Simulation summary

Compound & Symmetry & Method & Bulk modulus [GPa] \\
\hline
corundum-type Mg4Ta2O9 & P-3c1 & r²SCAN+rVV10 & 167 \\
AlTi2O5 & Cmcm & r²SCAN+U & 201 \\
Tl2Fe2HfMo6O24 & P-1 & r²SCAN+U & 21 \\
PrNiIn4 & Cmcm & r²SCAN+rVV10 & 78 \\
SrNi2Ge & P6_3/mmc & DFT-PBEsol & 80 \\
KZnScTe3 & Cmcm & r²SCAN+rVV10 & 26 \\
CaScSb & I4/mmm & DFT-PBEsol & 53 \\
ScNbB3 & Cmcm & DFT-r2SCAN & 230 \\